Task: estimate the revPBE result for CoNiSi4 (R-3m) (-0.5% biaxial strain in the (10-10) plane).
Answer: electronic density of states near the Fermi level (within about 0.2 eV) 0.178 states/eV per atom

Task: estimate the rev-vdW-DF2 result for MoWO₅ (#107).
Answer: electronic density of states near the Fermi level (within about 0.2 eV) 0.425 states/eV per atom

Q: What does LDA (VWN) give for MnCr2Co (P3m1)?
A: The electronic density of states near the Fermi level (within about 0.2 eV) is 1.395 states/eV per atom and the mean carrier speed at the Fermi energy is 2.286 10⁵ m/s.

Q: What does LDA give for LaVTe4 (P2/m)?
A: The electronic density of states near the Fermi level (within about 0.2 eV) is 0.846 states/eV per atom, the near-EF spin polarization is 56.24 % and the largest on-site spin moment is 1.822 μB.